At the HSE06 level, CsBiSnBr6 (P312) shows a computed least direct gap of 3.34 eV, a computed band gap with spin-orbit coupling of 2.37 eV and a computed least direct gap with spin-orbit coupling of 2.37 eV.

At the r²SCAN level, Ca3ZnSi2 (Pnma) shows a nearest neighbours (Zn–Si) of 2.50 Å, a nearest neighbours (Ca–Si) of 2.99 Å and a nearest neighbours (Ca–Zn) of 3.01 Å.

According to r2SCAN+rVV10, CsCuTcBr6 (P312) has a nearest neighbours (Tc–Br) of 2.52 Å, a nearest neighbours (Cu–Br) of 2.62 Å and a nearest neighbours (Cs–Br) of 3.56 Å.

At the r2SCAN+rVV10 level, SnBi2 (C2/m) shows a mean Bader basin volume (Sn) of 28.9 Å³ and a mean Bader basin volume (Bi) of 33.3 Å³.

At the r²SCAN level, K3LiZn2H8 (P-3m1) shows a mean electron effective mass of 0.58 m_e.

At the r²SCAN level, SrPtGa2 (Cmcm) shows an interband ε2 (3 eV) of 5.9 and an interband ε2 (5 eV) of 5.2.

At the r²SCAN level, Pd6PtIn2 (Fmmm) shows a resistivity times mean free path along worst axis of 11.6 ×10⁻¹⁶ Ω m².

According to r²SCAN, Au4InSn2Sb (I4/mmm) (remark: metallic, and in good metals electrons carry most of the heat) has a bulk over shear modulus of 6.29, a longitudinal sound speed of 2.98 km/s, a transverse sound speed of 1.08 km/s, a mean sound speed of 1.22 km/s, a Debye temperature of 128 K and a minimum lattice thermal conductivity of 0.35 W/(m K).

At the r²SCAN level, Mg6Ir5In (Cmmm) shows a permittivity at 633 nm (ε1) of -11 and a permittivity at 633 nm (ε2) of 20.

According to r²SCAN, SrAu9Bi2 (R-3m) has an interband ε2 (3 eV) of 15 and an interband ε2 (5 eV) of 5.7.

At the r²SCAN level, Ba6Rh2Te (P-31m) shows an elastic constant (C11) of 31.8 GPa, an elastic constant (C12) of 18.2 GPa, an elastic constant (C13) of 12.5 GPa, an elastic constant (C33) of 27.6 GPa, an elastic constant (C44) of 7.1 GPa and an elastic constant (C15) of -3.4 GPa.

At the r²SCAN level, Y3Zn2Al3 (Cmcm) shows a volume of 21.5 Å³/atom.

At the r2SCAN+rVV10 level, antimony selenide bromide (Pnma) shows a formation energy of -0.49 eV/atom.

At the r²SCAN level, La2NiPtC (P4/mmm) shows a mean Bader basin volume (La) of 21.1 Å³, a mean Bader basin volume (Ni) of 16.4 Å³, a mean Bader basin volume (Pt) of 30.3 Å³ and a mean Bader basin volume (C) of 13.1 Å³.

At the r2SCAN+U+rVV10 level, ordered Rb0.5Li0.5FeBr4 (C2/m) shows an energy above hull of 35 meV/atom and a density of 3.62 g/cm³.

According to r2SCAN+rVV10, Sr5SnTe6 (C2/m) has a hole mass (at 11° from [101]) of 1.6 m_e, a hole mass (along b) of 2.6 m_e and a hole mass (at 11° from [10−1]) of 4.1 m_e.